Computed values

When MnSn₂I₆ [#162] is calculated with r²SCAN+U+rVV10, the band centre from the valence band top (filled shells, I 5p) is -2.31 eV. We ran r²SCAN+U on Co₂P₅O₁₆ [#13] and found that its magnetisation is 0.040 T.